First-principles data

* HfFeRh4Zn2 (P4/mmm): r2SCAN field gradient Vzz (Rh) -2.10 ×10²¹ V/m², field gradient's asymmetry (Rh) 0.18
* chromium(II) iodide (C2/m, No. 12): r2SCAN+U+rVV10 net magnetic moment 0.00 μB per atom
* MgIn3Sn4 (P4/mmm): r2SCAN absorption of a small sphere in water (400 to 700 nm) 4.8 μm²/μm³, absorption of a small sphere in water (700 to 1350 nm) 1.4 μm²/μm³
* double perovskite IrCaBa2O6: r2SCAN net magnetic moment 0.00 μB per atom
* InScCs2Te4 (Fddd, No. 70): r2SCAN+rVV10 electrons per atom (filled shells, In 5p) 1.9, electrons per atom (filled shells, Te 5s) 1.8, band centre from the valence band top (filled shells, Te 5s) -10.12 eV, electrons per atom (filled shells, Te 5p) 4.7, band centre from the valence band top (filled shells, Te 5p) -1.42 eV
* Ga2Pd3Ni (Ibam, No. 72): r2SCAN interband ε2 (3 eV) 12, interband ε2 (5 eV) 7.8
* erbium chloride (C2/m, No. 12): r2SCAN+rVV10 electrons per atom (filled shells, Er 5d) 1.7, electrons per atom (filled shells, Cl 3p) 5.4, band centre from the valence band top (filled shells, Cl 3p) -1.23 eV
* HfPS (Immm): r2SCAN mean Bader basin volume (Hf) 12.2 Å³, mean Bader basin volume (P) 20.2 Å³, mean Bader basin volume (S) 20.6 Å³
* AlSr4Ge3 (Pmm2, No. 25): r2SCAN interband ε2 (0.5 eV) 7.0, interband ε2 (0.75 eV) 8.2, interband ε2 (1 eV) 8.0, interband ε2 (1.25 eV) 9.4, interband ε2 (1.5 eV) 9.4, interband ε2 (2 eV) 11
* Y5Sc5Sn6 (Amm2): r2SCAN plasma frequency 1.67 eV, rms Fermi velocity 2.37 ×10⁵ m/s, resistivity times mean free path 45.3 ×10⁻¹⁶ Ω m², lowest plasma frequency 1.55 eV, highest plasma frequency 1.72 eV, resistivity times mean free path along best axis 39.4 ×10⁻¹⁶ Ω m²
* TcAgF5 (C2/c, No. 15): HSE06 computed least direct gap 3.23 eV
* Mg2Sc7 (P-31m, No. 162): r2SCAN interband ε2 (3 eV) 9.2, interband ε2 (5 eV) 3.7
* Ni2ZrB2 (Cmc2_1, No. 36): r2SCAN interband ε2 (0.5 eV) 79, interband ε2 (0.75 eV) 44, interband ε2 (1 eV) 33, interband ε2 (1.25 eV) 30, interband ε2 (1.5 eV) 26, interband ε2 (2 eV) 22
* C6H18Mn2O16 (P-1, No. 2): r2SCAN+U+rVV10 field gradient Vzz (Mn) 1.45 ×10²¹ V/m², field gradient's asymmetry (Mn) 0.64, quadrupole coupling size (Mn) 11.6 MHz, highest NQR line (Mn) 3.25 MHz
* IrBa (P6_3/mmc, No. 194): r2SCAN colour CIELAB (L*) 73, colour CIELAB (a*) 5, colour CIELAB (b*) -3, colour CIELAB (C*) 6
* dicobalt silicide (Pbcm, No. 57): r2SCAN mean Bader charge (Co) -0.15 e, mean Bader charge (Si) 0.30 e